Simulation summary

| compound | system | functional | shortest Ar-Cu distance from the solute [Å] | atoms-in-molecules (AIM) charge of the Ar solute atom [e] | Voronoi volume VV of solute Ar [Å3] |
|---|---|---|---|---|---|
| Ar at the Σ5 (310)[001] symmetric tilt grain boundary in fcc Cu | most stable site, one solute atom per 0.81 nm² | r²SCAN | 2.69 | -0.11 | 16.2 |